Calculations on CuS6Ti2Y (R-3, #148) with r2SCAN+rVV10 yield a magnetization M of 0.00 Bohr magnetons per atom. Calculations on Rb2AgFeBr6 (I4/m) with r2SCAN+rVV10 yield a magnetization M of 0.00 Bohr magnetons per atom.